Simulation summary

When an In atom (bonded to 5 O and 1 H; to 6 O without the defect; 2.03 Å from the defect) at interstitial H (charge -1; as H on metal; nearest metals In at 1.9 Å, In at 2.0 Å, Zn at 2.7 Å, In at 2.9 Å and In at 3.5 Å) in amorphous oxide of In and Zn in the atomic ratio 5:1 is calculated with LAK on r2SCAN geometries (remark: such values missed their lab check, which had only other elements; a learned potential made the glass; usually not the lowest form at this charge; includes a lasting rearrangement of the glass), the ¹¹⁵In nuclear quadrupole coupling constant (C_Q) is -95 MHz.